Calculations on the etch step (*Ge)3GeH + MeOH(g) → (*Ge)3Ge(OCH3) + H2(g) (MeOH replacing H) on Ge(111) surface with each topmost Ge atom bonded to one H atom (1.25 nm² cell) with rev-vdW-DF2//r²SCAN+rVV10 (remark: r2SCAN+rVV10 missed its lab check on barriers) yield a ΔE‡ relative to the adsorbed reactants of 1.50 eV, a transition-state energy relative to the separated reactants of 1.31 eV, a reverse barrier from the adsorbed products of 1.57 eV and a max(E$_{later}$ − E$_{earlier}$) over all pairs of states on the reaction pathway, desorption included of 1.50 eV.
Calculations on the etch step (*Si)2SiBr2 + Br(g) → (*Si)SiBr3 + *Si• (Br• breaking the Si-Si back bond; once the site has reacted with 1 HBr) on (2×1)-reconstructed Si(100) carrying one H on every dimer atom (1.18 nm² cell) with RPBE//r²SCAN+rVV10 (remark: r2SCAN+rVV10 missed its lab check on barriers; a barrierless path may exist; a structure isn't fully relaxed; its electronic state is in doubt; semilocal DFT tends to lower or remove radicals' barriers; the path was followed in a higher electronic state) yield an E$_{TS}$ − E$_{IS}$ of 0.06 eV, an energy barrier for the back reaction of 0.34 eV and an overall activation energy, taken as the largest climb from any state to a later one of 0.06 eV.
With HSE06-D3(BJ)//r²SCAN+rVV10, we obtain for the reaction N-H* + Cu(dmap)2 → N-Cu(dmap)* + Hdmap (first ligand exchange; dmap = 1-dimethylamino-2-propoxo) on β-Si$_3$N$_4$(0001) surface with 6.0 NH$_2$/nm² and 6.0 NH/nm² (1.50 nm² cell) (remark: r2SCAN+rVV10 missed its lab check on barriers) a forward reaction barrier from the adsorbed state of 0.91 eV, a transition-state energy relative to the separated reactants of -0.06 eV, a reverse barrier from the adsorbed products of 0.07 eV and a max(E$_j$ − E$_i$) over all states i and later states j of the reaction path, including the desorbed state of 1.42 eV.
Calculations on the reaction Si-CH3 + CH3OH → Si-OCH3 + CH4 of one molecule with one Si-CH3 bond in organosilicate glass (SiCOH) with CH3/Si = 1/3 (Si$_{30}$C$_{10}$O$_{55}$H$_{30}$ model) (at the bond with the lowest transition state found) with r²SCAN+rVV10 (remark: barely checked against measurements; the glass is a bond-switching model; probably about 0.2 eV too low, to judge by coupled cluster on molecules) yield an E$_a$ (from the molecule's lowest state next to the bond) of 1.78 eV.
With RPBE//r²SCAN+rVV10, we obtain for the reaction O-Mn(iPr-amd)* + H2 → O-MnH* + HiPr-amd (co-reactant's ligand exchange; following O-H* + Mn(iPr-amd)2 → O-Mn(iPr-amd)* + HiPr-amd; the grafted Mn is bonded to one O and one OH of the surface; iPr-amd = N,N'-diisopropylacetamidinato) on α-cristobalite SiO$_2$(101) with single silanols (one OH per surface Si) at 4.9 per nm² (1.63 nm² cell) (remark: r2SCAN+rVV10 missed its lab check on barriers; a lower path may exist) a forward reaction barrier from the adsorbed state of 0.92 eV, a transition-state energy relative to the separated reactants of 0.96 eV, a reverse barrier from the adsorbed products of 0.81 eV and a max(E$_j$ − E$_i$) over all states i and later states j of the reaction path, including the desorbed state of 0.96 eV.
Calculations on the etch step (*N)(*O)2SiF + H2O(g) → (*N)(*O)SiF(OH) + *OH (H2O breaking the Si-O back bond) on amorphous Si2N2O with 1.7 NH2, 3.4 OH and 3.4 NH per nm² (at the Si that starts bonded to F at 1.59, O at 1.62, O at 1.62 and N at 1.70 Å, whose 1.62 Å bond breaks, 1.18 nm² cell) with RPBE//r²SCAN+rVV10 (remark: r2SCAN+rVV10 missed its lab check on barriers; its edge-sharing tetrahedra may be unusually reactive; one patch of a glass that a learned potential made; one site of one small amorphous model; the surface is metastable, as it has a lower form) yield a ΔE‡ relative to the adsorbed reactants of 1.67 eV, a transition-state energy relative to the separated reactants of 1.23 eV and an energy barrier for the reverse reaction of 0.93 eV.
Calculations on the reaction NH3(g) + Cl* → NH2* + HCl(g) (exchange with a surface group; the molecule's H atom bonds to the surface group's Cl atom, and the rest of the molecule stays on the surface) at a surface Al atom on (11$\bar{2}$0)-oriented AlN surface, otherwise free of adsorbates (a neighbouring N bears H, 1.07 nm² cell) with rev-vdW-DF2//r²SCAN+rVV10 (remark: not checked against measurements; a lower path may exist; no saddle was found) yield a barrier height ΔE‡ referenced to the adsorbed reactant state of 2.58 eV.
With RPBE//r²SCAN+rVV10, we obtain for the reaction O-H* + SiH2Cl2 → O-SiH2Cl* + HCl (first ligand exchange) on hydroxylated wurtzite-structure ZnO(10$\bar{1}$0) slab with 3.0 on-top OH, 3.0 bridging OH and 3.0 H$_2$O per nm² (1.34 nm² cell) (remark: r2SCAN+rVV10 missed its lab check on barriers; a higher saddle may lie on the way) a highest minimum-to-saddle barrier of 0.48 eV, a transition-state energy relative to the separated reactants of 0.76 eV, an E$_a$,rev (largest minimum-to-saddle rise) of 0.98 eV and a max(E$_j$ − E$_i$) over all states i and later states j of the reaction path, including the desorbed state of 0.76 eV.